Simulation summary

When Hf5Sn2Se12 [C2/m] is calculated with DFT-HSE06, the theoretical energy band gap is 1.2 eV. When tetragonal FeClF2 [P4/mmm] is calculated with r2SCAN+U, the maximum atomic magnetic moment μ_max is 3.96 μ_B, the saturation magnetisation μ_0M_s is 0.00 T and the energy of the lowest non-ferromagnetic order relative to the ferromagnetic state is -197.1 meV per magnetic atom.